First-principles data

* orthorhombic RbNaAg2Cl4 (I222): r2SCAN+rVV10 electron occupation of the 4p subshell per rubidium atom 6.0, occupied Rb 4p band centre relative to the VBM -10.08 eV, electron occupation of the 4d subshell per silver atom 9.8, occupied Ag 4d band centre relative to the VBM -2.95 eV, electron occupation of the 3p subshell per chlorine atom 5.7, occupied Cl 3p band centre relative to the VBM -3.04 eV
* triclinic AgSeS5 (P-1): HSE06 calculated energy gap 0.93 eV